| formula | space group | theory | result |
|---|---|---|---|
| cubic lithium nickel manganese oxide Li₂NiMn₃O₈ | #212 | r2SCAN+U | mean Bader effective charge Q_B of Li 0.90 e; mean Bader effective charge Q_B of Ni 1.31 e; mean Bader effective charge Q_B of Mn 2.00 e; mean Bader effective charge Q_B of O -1.14 e |
| tetragonal magnesium platinum germanide Mg₅Pt₄Ge | #123 | r2SCAN | mean Bader effective charge Q_B of Mg 1.62 e; mean Bader effective charge Q_B of Pt -1.73 e; mean Bader effective charge Q_B of Ge -1.19 e |
| orthorhombic WO(PO₄) | #19 | r2SCAN+U | mean Bader effective charge Q_B of W 3.02 e; mean Bader effective charge Q_B of P 3.93 e; mean Bader effective charge Q_B of O -1.39 e |
| orthorhombic Ba-Hg-In compound Ba₃Hg₁₀In | #71 | r2SCAN | mean Bader effective charge Q_B of Ba 1.33 e; mean Bader effective charge Q_B of Hg -0.42 e; mean Bader effective charge Q_B of In 0.22 e |
| BaMgP2O7 | P21/c | r2SCAN | mean Bader effective charge Q_B of Ba 1.70 e; mean Bader effective charge Q_B of Mg 1.78 e; mean Bader effective charge Q_B of P 3.88 e; mean Bader effective charge Q_B of O -1.60 e |
| Heusler Ni₂TiGa | #225 | r2SCAN | mean Bader effective charge Q_B of Ni -0.70 e; mean Bader effective charge Q_B of Ti 1.41 e; mean Bader effective charge Q_B of Ga -0.02 e |
| orthorhombic NaY(SeO₃)₂ | #33 | r2SCAN | mean Bader effective charge Q_B of Na 0.90 e; mean Bader effective charge Q_B of Y 2.32 e; mean Bader effective charge Q_B of Se 2.05 e; mean Bader effective charge Q_B of O -1.22 e |
| orthorhombic barium holmium nickel oxide BaHo₂NiO₅ | #71 | r2SCAN+U | mean Bader effective charge Q_B of Ba 1.55 e; mean Bader effective charge Q_B of Ho 2.14 e; mean Bader effective charge Q_B of Ni 1.25 e; mean Bader effective charge Q_B of O -1.41 e |
| SrCuSi4O10 | P4/ncc | r2SCAN+U | mean Bader effective charge Q_B of Sr 1.69 e; mean Bader effective charge Q_B of Cu 1.27 e; mean Bader effective charge Q_B of Si 3.35 e; mean Bader effective charge Q_B of O -1.64 e |
| Ca2AgF6 | P-1 | r2SCAN | mean Bader effective charge Q_B of Ag 1.28 e; mean Bader effective charge Q_B of Ca 1.70 e; mean Bader effective charge Q_B of F -0.78 e |
| monoclinic strontium zinc germanide SrZn₃Ge₂ | #12 | r2SCAN | mean Bader effective charge Q_B of Sr 1.39 e; mean Bader effective charge Q_B of Zn 0.13 e; mean Bader effective charge Q_B of Ge -0.89 e |
| Sc2Rh4Ir2C | I4/mmm | r2SCAN | mean Bader effective charge Q_B of Sc 1.65 e; mean Bader effective charge Q_B of Rh -0.34 e; mean Bader effective charge Q_B of Ir -0.62 e; mean Bader effective charge Q_B of C -0.70 e |
| monoclinic C₆H₇ClN₄O₂ | #15 | r2SCAN+rVV10 | mean Bader effective charge Q_B of C 0.68 e; mean Bader effective charge Q_B of H 0.08 e; mean Bader effective charge Q_B of O -0.51 e; mean Bader effective charge Q_B of N -0.88 e; mean Bader effective charge Q_B of Cl -0.14 e |
| orthorhombic Pd-Al compound Pd₅Al₃ | #55 | r2SCAN | mean Bader effective charge Q_B of Pd -1.12 e; mean Bader effective charge Q_B of Al 1.86 e |
| trigonal TlNb(AsO₄)₂ | #164 | r2SCAN | mean Bader effective charge Q_B of Tl 0.87 e; mean Bader effective charge Q_B of Nb 3.01 e; mean Bader effective charge Q_B of As 2.89 e; mean Bader effective charge Q_B of O -1.21 e |
| hexagonal Ba-Ag-Sn compound BaAgSn | #194 | r2SCAN | mean Bader effective charge Q_B of Ba 1.30 e; mean Bader effective charge Q_B of Ag -0.60 e; mean Bader effective charge Q_B of Sn -0.70 e |
| rhombohedral tungsten molybdenum fluoride WMoF₆ | #148 | r2SCAN+U | mean Bader effective charge Q_B of W 2.27 e; mean Bader effective charge Q_B of Mo 2.22 e; mean Bader effective charge Q_B of F -0.75 e |
| tetragonal La-Au compound La₄Au | #139 | r2SCAN | mean Bader effective charge Q_B of La 0.42 e; mean Bader effective charge Q_B of Au -1.66 e |
| cubic ruthenium iridium gallium germanide RuIrGaGe | #216 | r2SCAN | mean Bader effective charge Q_B of Ru -0.34 e; mean Bader effective charge Q_B of Ir -0.94 e; mean Bader effective charge Q_B of Ga 0.74 e; mean Bader effective charge Q_B of Ge 0.54 e |
| tetragonal lanthanum iron oxyarsenide (LaFeAsO) | #129 | r2SCAN | mean Bader effective charge Q_B of La 2.01 e; mean Bader effective charge Q_B of Fe 0.52 e; mean Bader effective charge Q_B of As -1.18 e; mean Bader effective charge Q_B of O -1.35 e |
| orthorhombic calcium bismuth iridium oxide CaBi₂IrO₈ | #65 | r2SCAN | mean Bader effective charge Q_B of Ca 1.62 e; mean Bader effective charge Q_B of Bi 2.35 e; mean Bader effective charge Q_B of Ir 2.18 e; mean Bader effective charge Q_B of O -1.06 e |
| monoclinic V-Ru-Rh compound VRu₂Rh₈ | #12 | r2SCAN | mean Bader effective charge Q_B of V 1.29 e; mean Bader effective charge Q_B of Ru 0.18 e; mean Bader effective charge Q_B of Rh -0.21 e |
| MnPd15Au4 | P4/mmm | r2SCAN | mean Bader effective charge Q_B of Mn 0.98 e; mean Bader effective charge Q_B of Pd -0.02 e; mean Bader effective charge Q_B of Au -0.16 e |
| trigonal Nb-Mo-Fe compound NbMo₃Fe₈ | #156 | r2SCAN | mean Bader effective charge Q_B of Nb 1.01 e; mean Bader effective charge Q_B of Mo 0.24 e; mean Bader effective charge Q_B of Fe -0.22 e |